First-principles data

K2Cu3Ge5O14 (P-1), In substituting for Ge (site 3 of 3), 1 in 5 by r2SCAN → length of lattice vector a 6.237 Å, b 7.277 Å, cell length c 7.915 Å, ⟨d⟩ from the doped site to its 4 NNs 2.027 Å, ΔV_atom/V_atom 2.193 %